Computed values

DFT-r2SCAN run on DyThAsS2 (Pnma) finished: formation energy = -2.03 eV/atom
DFT-r2SCAN run on PrYMg4 (P4/nmm, no. 129) finished: formation energy = -0.13 eV/atom
HSE06+D3 run on GaAlSe2 (R3m) finished: formation energy = -0.74 eV/atom
DFT-r2SCAN run on HfReSi2 (Pbam) finished: formation energy = -0.62 eV/atom
DFT-r2SCAN run on La2Rh2Ga (Cmce, no. 64) finished: formation energy = -0.83 eV/atom
DFT-PBEsol run on L12 ZrPt3 finished: formation energy = -1.06 eV/atom; vs observed: ZrPt3 (P63/mmc): formation enthalpy -1.43 eV/atom (298 K)
DFT-r2SCAN run on Pd6P (I4/mmm, no. 139) finished: formation energy = -0.32 eV/atom
DFT-r2SCAN run on K3Bi4Te8 (P-3m1, no. 164) finished: formation energy = -0.58 eV/atom
DFT-r2SCAN run on Bi2GeO5 (Cmc21, no. 36) finished: formation energy = -1.53 eV/atom
DFT-PBEsol run on Ba2IrPt2 (Cmce, no. 64) finished: formation energy = -0.52 eV/atom
DFT-r2SCAN run on alpha-uranic oxide (P-3m1, no. 164) finished: formation energy = -3.17 eV/atom; vs observed: UO3 (γ): formation enthalpy -292.4 kcal/mol, or -3.17 eV/atom (298 K, solution calorimetry)
rev-vdW-DF2 run on Pb7PtI16 (P-1, no. 2), no spin finished: formation energy = -0.53 eV/atom